Computed values

At the HSEsol level, rhombohedral AlIn4As4Sb in No. 160 shows a volume of 28 Å³ per atom. At the DFT-PBEsol level, triclinic LuO2 in No. 2 (in the LaO2 lattice) (remark: doubtful: a control may not isolate what it is meant to, or may not be quite as described; without LO-TO splitting) shows a highest zone-center phonon of 1088 cm⁻¹. At the DFT (r2SCAN) level, Cu2Ga2Se3S in C2 (at 1 GPa) (remark: without LO-TO splitting) shows a highest zone-center phonon of 334 cm⁻¹. At the DFT-PBEsol level, CaNiF6 in R-3 (+4.5% uniaxial strain along [1-100]) shows a lowest optical phonon at the zone centre (negative if imaginary) of 98.01 cm⁻¹, a mean electronic relative permittivity of 2.890 and a long-wavelength refractive index (mean over directions) of 1.700.